Calculated properties

| crystal | space group | method | bulk modulus [GPa] |
|---|---|---|---|
| rhombohedral AlGaO<sub>6</sub>Sc<sub>2</sub> | R-3 | DFT-PBEsol | 163 |
| tetragonal BaBi<sub>8</sub>Ca<sub>3</sub>Mg<sub>4</sub> | I4mm | SevenNet-0 (machine-learned potential) | 22 |
| rhombohedral LiLuSe<sub>2</sub> | R-3m | DFT-PBEsol | 47 |
| triclinic Au<sub>6</sub>Cu<sub>3</sub>Ga<sub>2</sub> | P-1 | DFT-PBEsol | 148 |